DFT results

When Sb substituting for Se (next to 3 Mo) in WMoS2Se2 [P3m1] (1 in 8) is calculated with HSE06+D3(BJ) (remark: doubtful), the total spin moment per cell is 0.500 μB and the maximum local spin moment is 0.109 μB.
We ran r2SCAN+rVV10 on nickel-site zinc in O1-NiO2 (11.1% Zn-doped) and found that its total spin moment per cell is 2 μB and its maximum local spin moment is 0.286 μB.
When Fe substituting for Sb in tetradymite-type Sb2SeTe2 [R-3m] (1 in 14) is calculated with HSE06, the total spin moment per cell is 5 μB and the maximum local spin moment is 3.567 μB.
We ran PBEsol on a neutral missing antimony atom in thorium cobalt antimonide ThCoSb [F-43m, #216] (48-atom simulation cell) (remark: doubtful: the moment doesn't fit the electron count, so bands are partly filled on this k-mesh) and found that its total spin moment per cell is 0.667 μB and its maximum local spin moment is 0.022 μB.
When a neutral missing zinc atom in beryllium zinc telluride BeZnTe2 [P-4m2, #115] (32-atom simulation cell) is calculated with r2SCAN+D3(BJ) (remark: doubtful: the moment doesn't fit the electron count, so bands are partly filled on this k-mesh), the total spin moment per cell is 0.889 μB and the maximum local spin moment is 0.087 μB.
We ran PBEsol on germanium-site lithium in thortveitite-type Sc2Ge2O7 (12.5% Li-doped) (remark: doubtful: the cell isn't fully relaxed) and found that its total spin moment per cell is 3 μB and its maximum local spin moment is 0.561 μB.
When bromine-site sulfur (next to 2 Ca and 1 Mn) in a sheet of calcium manganese bromide Ca2MnBr6 (1 out of 18) is calculated with r2SCAN, the total spin moment per cell is 14 μB and the maximum local spin moment is 4.618 μB.
We ran PBEsol on a neutral tin antisite on the tellurium site (next to 2 Ca, 3 Sn and 1 Sr) in ordered Sr0.5Ca0.5SnTe2 [P2/m, #10] (32-atom simulation cell) (remark: doubtful) and found that its total spin moment per cell is 0.309 μB and its maximum local spin moment is 0.049 μB.
We ran PBEsol on a neutral Zr-on-Y antisite (site 2 of 2) in Y2MnZrS6 [R3] (30-atom cell) and found that its total spin moment per cell is 14 μB and its maximum local spin moment is 4.054 μB.
We ran PBEsol on Sn substituting for Rh in KRhTe2 [R3m] (1 in 7) (remark: doubtful: the moment doesn't fit the electron count, so bands are partly filled on this k-mesh) and found that its total spin moment per cell is 0.551 μB and its maximum local spin moment is 0.046 μB.
When N substituting for O (site 2 of 6) in LaTiNbO6 [C2] (1 in 24) is calculated with r2SCAN+D3(BJ)-ATM, the total spin moment per cell is 1 μB and the maximum local spin moment is 0.633 μB.
When a neutral Nb interstitial in InNbO4 [Pnc2] (24-atom cell) is calculated with HLE16, the total spin moment per cell is 1 μB and the maximum local spin moment is 0.577 μB.
When a neutral missing iron atom in intermetallic MgFe2 [Fd-3m, #227] (24-atom simulation cell) is calculated with HSE06 (remark: doubtful), the total spin moment per cell is 42.59 μB.
When a neutral gallium antisite on the titanium site in gallium titanium oxide Ga2Ti2O7 [P2_1/c, #14] (44-atom simulation cell) is calculated with r2SCAN, the total spin moment per cell is 0.999 μB and the maximum local spin moment is 0.458 μB.
When a neutral missing silver atom in tetragonal AgCsCl2 (32-atom simulation cell) is calculated with WC (remark: doubtful), the total spin moment per cell is 0.000 μB and the maximum local spin moment is 0.000 μB.
We ran WC on aluminum-site carbon (4-fold site) in calcium aluminum oxide Ca2Al2O5 [Ima2, #46] (1 out of 8) and found that its total spin moment per cell is 1 μB and its maximum local spin moment is 0.193 μB.